DFT results

GdMn2Si2 (I4/mmm, no. 139) was studied in GGA-PBEsol, where its density of states within about 0.2 eV of the Fermi level equals 0.544 states/eV per atom, its spin polarisation near the Fermi level equals -5.78 % and its largest spin moment on one atom equals 6.766 μB.

La4BiS7 (P-4m2) (at 3 GPa) was studied in r²SCAN, where its lattice constant a equals 4.066 Å, its lattice constant c equals 16.93 Å, its density equals 5.868 g/cm³, its mean distance to the nearest neighbour equals 2.884 Å, its shortest distance from Bi to its first shell of neighbours equals 2.875 Å and its longest distance from Bi to its first shell of neighbours equals 2.875 Å.

VMo2Mn6Si3 (C2/m) was studied in SevenNet-l3i5 (machine-learned potential) (remark: without LO-TO splitting), where its highest zone-center phonon frequency equals 383 cm⁻¹.

Within GGA-PBEsol, LaScOSe2 (P4/nmm) is found to have a calculated band gap of 0.00 eV.